Mg₈SbP₃N₁₂ (space group Cm, no. 8)
functional: HSE06 hybrid DFT
computed band gap including spin-orbit coupling: 3.90 eV

Sr16Bi2Zr3Ti11O48 (space group P1)
functional: r²SCANh
computed band gap including spin-orbit coupling: 2.42 eV
mass per unit volume: 5.51 g/cm^3
decomposition energy (negative if stable): 37 meV atom⁻¹